r²SCAN gives a Ga atom (bonded to 4 O; 3.47 Å from the defect) at an O vacancy (charge 0; the missing O was bonded to 1 In and 2 Ga; nearest metals Ga at 1.4 Å, In at 1.7 Å, Ga at 2.6 Å, Ga at 3.5 Å and Ga at 3.5 Å) in amorphous In-Ga oxide (In:Ga = 1:5) (remark: such values missed their lab check; a learned potential made the glass; includes a lasting rearrangement of the glass) a ⁷¹Ga quadrupole coupling constant (C_Q) of 11.7 MHz and an electric field gradient asymmetry parameter of 0.76.
r²SCAN gives a Ga atom (bonded to 4 O; 2.90 Å from the defect) at interstitial H (charge +1; as a hydroxyl; nearest metals Ga at 2.4 Å, Ga at 2.5 Å, Ga at 2.9 Å, Ga at 3.0 Å and Ga at 3.0 Å) in amorphous gallium-zinc oxide (5:1 Ga:Zn) (remark: such values missed their lab check; a learned potential made the glass) a ⁷¹Ga quadrupole coupling constant (C_Q) of -15.0 MHz and an electric field gradient asymmetry parameter of 0.18.